Calculated properties

According to r2SCAN meta-GGA, intermetallic HfZrNi [Ima2, no. 46] has a colour CIELAB (L*) of 82, a colour CIELAB (a*) of -2, a colour CIELAB (b*) of 7 and a colour CIELAB (C*) of 7.
According to r2SCAN meta-GGA, the hafnium zirconium carbide HfZr$_5$C$_4$ [C2/m, no. 12] has a colour CIELAB (L*) of 70, a colour CIELAB (a*) of 5, a colour CIELAB (b*) of 2 and a colour CIELAB (C*) of 6.
According to r2SCAN meta-GGA, intermetallic HfTcCoSn [F$\bar{4}$3m, no. 216] has a colour CIELAB (L*) of 76, a colour CIELAB (a*) of 1, a colour CIELAB (b*) of 7 and a colour CIELAB (C*) of 8.
At the r2SCAN meta-GGA level, intermetallic NbRuPtGa [I$\bar{4}$m2, no. 119] shows a colour CIELAB (L*) of 79, a colour CIELAB (a*) of -1, a colour CIELAB (b*) of -1 and a colour CIELAB (C*) of 1.
According to r2SCAN meta-GGA, intermetallic SrMgGa [P4/nmm, no. 129] has a colour CIELAB (L*) of 82, a colour CIELAB (a*) of -5, a colour CIELAB (b*) of 13 and a colour CIELAB (C*) of 14.
At the r²SCAN+rVV10 level, the nickel thorium iodide NiThI [C2/m, no. 12] shows a colour CIELAB (L*) of 65, a colour CIELAB (a*) of -4, a colour CIELAB (b*) of 1 and a colour CIELAB (C*) of 4.
According to r2SCAN meta-GGA, intermetallic Y$_3$Au$_4$Zn$_2$ [Amm2, no. 38] has a colour CIELAB (L*) of 80, a colour CIELAB (a*) of -9, a colour CIELAB (b*) of 1 and a colour CIELAB (C*) of 9.
According to r2SCAN meta-GGA, intermetallic LaYGa$_6$ [P4/mmm, no. 123] has a colour CIELAB (L*) of 89, a colour CIELAB (a*) of 0.00, a colour CIELAB (b*) of 0.00 and a colour CIELAB (C*) of 0.00.
At the r2SCAN meta-GGA level, Y3Ir2In [P4/mmm] shows a colour CIELAB (L*) of 75, a colour CIELAB (a*) of 1, a colour CIELAB (b*) of 7 and a colour CIELAB (C*) of 7.
At the r2SCAN meta-GGA level, the lanthanum rhodium copper silicide La$_3$Rh$_2$Cu$_2$Si$_4$ [Immm, no. 71] shows a colour CIELAB (L*) of 72, a colour CIELAB (a*) of 1, a colour CIELAB (b*) of 1 and a colour CIELAB (C*) of 2.
According to r2SCAN meta-GGA, the niobium ruthenium aluminum boride Nb$_5$Ru$_{10}$AlB$_4$ [P4/m, no. 83] has a colour CIELAB (L*) of 80, a colour CIELAB (a*) of -1, a colour CIELAB (b*) of 0.00 and a colour CIELAB (C*) of 1.
According to r2SCAN meta-GGA, Heusler Cu$_2$ZrIn has a colour CIELAB (L*) of 71, a colour CIELAB (a*) of 9, a colour CIELAB (b*) of 1 and a colour CIELAB (C*) of 9.
According to r2SCAN meta-GGA, intermetallic Hf$_2$PtZn [Amm2, no. 38] has a colour CIELAB (L*) of 79, a colour CIELAB (a*) of -3, a colour CIELAB (b*) of 11 and a colour CIELAB (C*) of 11.
According to r2SCAN meta-GGA, intermetallic SrAgSn [Imm2, no. 44] has a colour CIELAB (L*) of 79, a colour CIELAB (a*) of -3, a colour CIELAB (b*) of 1 and a colour CIELAB (C*) of 3.
According to r2SCAN meta-GGA, intermetallic TiPtCu [I4mm, no. 107] has a colour CIELAB (L*) of 72, a colour CIELAB (a*) of 2, a colour CIELAB (b*) of -8 and a colour CIELAB (C*) of 8.
At the r2SCAN meta-GGA level, intermetallic AgIn$_4$Ga [I4/mcm, no. 140] shows a colour CIELAB (L*) of 94, a colour CIELAB (a*) of 0.00, a colour CIELAB (b*) of 0.00 and a colour CIELAB (C*) of 1.
According to r2SCAN meta-GGA, Y2IrZn [Fm-3m] has a colour CIELAB (L*) of 63, a colour CIELAB (a*) of 5, a colour CIELAB (b*) of -8 and a colour CIELAB (C*) of 9.
At the r2SCAN meta-GGA level, the nickel aluminum boride Ni$_5$AlB$_2$ [Immm, no. 71] shows a colour CIELAB (L*) of 78, a colour CIELAB (a*) of 5, a colour CIELAB (b*) of 5 and a colour CIELAB (C*) of 6.
At the r2SCAN meta-GGA level, intermetallic NiAuGa [Cmcm, no. 63] shows a colour CIELAB (L*) of 77, a colour CIELAB (a*) of 1, a colour CIELAB (b*) of 1 and a colour CIELAB (C*) of 2.
At the r2SCAN meta-GGA level, the titanium indium antimonide Ti$_6$InSb$_2$ [P$\bar{6}$2m, no. 189] shows a colour CIELAB (L*) of 75, a colour CIELAB (a*) of 2, a colour CIELAB (b*) of -3 and a colour CIELAB (C*) of 4.
At the r2SCAN meta-GGA level, the titanium molybdenum phosphide TiMoP$_2$ [Imm2, no. 44] shows a colour CIELAB (L*) of 78, a colour CIELAB (a*) of -2, a colour CIELAB (b*) of 5 and a colour CIELAB (C*) of 6.
At the r2SCAN meta-GGA level, the lanthanum chromium iron phosphide LaCrFeP$_2$ [I$\bar{4}$m2, no. 119] shows a colour CIELAB (L*) of 76, a colour CIELAB (a*) of -1, a colour CIELAB (b*) of 8 and a colour CIELAB (C*) of 8.
According to r²SCAN+rVV10, the calcium yttrium oxide CaY$_2$O$_2$ [I4/mmm, no. 139] has a colour CIELAB (L*) of 74, a colour CIELAB (a*) of -9, a colour CIELAB (b*) of 48 and a colour CIELAB (C*) of 49.
At the r2SCAN meta-GGA level, intermetallic Ca$_3$In$_{11}$ [Immm, no. 71] shows a colour CIELAB (L*) of 87, a colour CIELAB (a*) of -1, a colour CIELAB (b*) of -2 and a colour CIELAB (C*) of 2.